Within PET-MAD, in a cluster expansion on structures that the potential relaxed and DFT didn't, orthorhombic N₂SnZn in Pna2₁, No. 33 (pair: Sn Zn) is found to have a disordering temperature by a learned potential's cluster expansion of 1940 K, a temperature of full disorder by a learned potential's cluster expansion of 2000 K, a share of antisites at 1000 K by a learned potential's cluster expansion of 0.0 % and an ordering energy by a learned potential's cluster expansion of 108 meV per atom.